Calculated properties

C₂₂H₁₄N₂ (space group P2₁/c), at 3 GPa
functional: rVV10
frequency of the lowest Γ-point optical mode (negative values denote imaginary frequencies): 52.12 cm^-1

Ba₂CoZnN (space group P4/mmm)
functional: r2SCAN
bulk modulus B0: 57 GPa

Hg₃Mg₅S₇Se (space group P3m1), -1% biaxial strain in the (0001) plane
functional: r2SCAN
directional harmonic mean hole mass ⟨1/mh*⟩⁻¹: 0.487 m₀
strain energy per atom: 1.490 meV/atom
direction-averaged in-plane stress σip (positive for tension): -0.961 GPa

Ba₂PdNiSb₂ (space group P6̄m2)
functional: GAM
computed band gap Eg: 0.00 eV

ζ-Nb₂O₅
functional: GLLB-SC
me*: 1.55 m₀
observed: Nb2O5 (α): electron mass 4 m_e (oxygen-deficient, n-type, Seebeck effect)

Mg₂Pt₂ZnIn (space group P4̄m2)
functional: r2SCAN
lattice parameter a: 4.369 Å
cell length c: 6.217 Å
crystallographic density Dx: 8.662 g/cm3
mean NN distance: 2.669 Å
shortest Zn nearest-neighbour distance: 2.644 Å
distance from Zn to its farthest first-shell neighbor: 2.644 Å

TaVNi6 (space group Pmm2), +3.6% biaxial strain in the (010) plane
functional: rSCAN
DOS within ~0.2 eV of EF: 0.732 states/eV per atom

Ga₂Al₂BP₅ (space group R3m)
functional: HSE06
computed min. direct gap: 1.739 eV

UFe₄B (space group P6/mmm)
functional: LDA
remark: doubtful
magnetic moment: 0.33 μ_B/atom

Am₂O₂BrCl (space group P4mm), +3% biaxial strain in the (100) plane
functional: PBEsol
highest spin magnetic moment among all atomic sites: 6.037 Bohr magnetons
strain energy per atom: 9.105 meV/atom
direction-averaged in-plane stress σip (positive for tension): 2.784 GPa

VCu₃ (space group P6₃/mmc)
functional: r2SCAN
remark: not the ground state
polycrystalline shear wave velocity: 2.478 km/s
Debye temperature from elastic constants: 357.7 K

Ta₃MoN₂ (space group P3m1)
functional: rMS-RPBEl
DOS within ~0.2 eV of EF: 0.502 states/eV per atom

TiNi₂Pd₂Cu₃ (space group P4mm), on the lattice of MnNi2Pd2Cu3
functional: PBEsol+SOC
computed band gap Eg: 0.00 eV

MgV3N (space group Pm-3m)
functional: r2SCAN
computed band gap Eg: 0.00 eV

HfMnAu₆ (space group C2/m)
functional: r2SCAN
mean distance d_avg of the 12 nearest atoms from the Hf site: 2.920 Å

Pd2Pt2Al (space group I4/mmm), on the lattice of Pd2Au2Al
functional: SCAN
DOS within ~0.2 eV of EF: 1.053 states/eV per atom

Cu2Si3 (space group P-3m1)
functional: PET-OMAD-S (machine-learned potential)
remark: without LO-TO splitting
highest Γ-point phonon frequency: 336 cm^-1

Sb₂S₃ (space group R3̄c)
functional: rMGGAC
computed band gap Eg: 1.01 eV
observed: Sb2S3 (antimonite, Pnma): band gap 1.7 eV

NbRu₂Fe (space group P4/mmm)
functional: r2SCAN
Voigt-Reuss-Hill Poisson ratio ν_VRH: 0.309
longitudinal wave velocity of the polycrystalline aggregate: 6.075 km/s
polycrystalline shear wave velocity: 3.193 km/s
Debye temperature from elastic constants: 435.0 K

Sn₃Te₄ (space group R3̄m), +1.5% biaxial strain in the (0001) plane
functional: TM
DOS within ~0.2 eV of EF: 0.226 states/eV per atom

Zr₄SnC₂Se (space group P6̄m2)
functional: vdW-DF3-opt2
formation energy from the elements: -1.10 eV/atom

Au₂CuSn₄ (space group R3̄m)
functional: PET-OMAD-S (machine-learned potential)
bulk modulus B0: 76 GPa

Sc₂SeTe₂ (space group R3̄m)
functional: r2SCAN
computed min. direct gap: 1.295 eV

Al₃NiRh (space group P3m1)
functional: PBEsol
frequency of the lowest Γ-point optical mode (negative values denote imaginary frequencies): 188.5 cm^-1